crystal; system; method; remark; ¹¹⁵In quadrupolar coupling constant C_Q [MHz]
InGaZnO4 in the amorphous state; "In atom (bonded to 5 O; 3.83 Å from the defect) at interstitial H (charge +1; as a hydroxyl; nearest metals In at 2.4 Å, In at 2.6 Å, Ga at 2.9 Å, In at 3.0 Å and Ga at 3.1 Å)"; HSE06 on r2SCAN geometries; "such values missed their lab check, which had only other elements; a learned potential made the glass"; 197